Calculated properties

LiNiSSe [P3m1] by RPBE (remark: doubtful: it includes the strain energy of another functional's geometry) → formation energy -0.5 eV/atom
KScFe₂O₄ [P4/mmm] by GGA-PBE → formation energy -1.8 eV/atom